{"compound": "Li4 O6 Sb1 V1", "space_group": "C2, monoclinic", "method": "GGA-PBE", "lattice parameter along the a axis [Å]": 5.271, "b-axis lattice constant [Å]": 9.009, "lattice parameter c [Å]": 5.210, "calculated density [g/cm³]": 4.243, "average nearest-neighbor distance ⟨d_NN⟩ [Å]": 2.047, "average bond length from Sb to its 6 closest atoms [Å]": 2.035}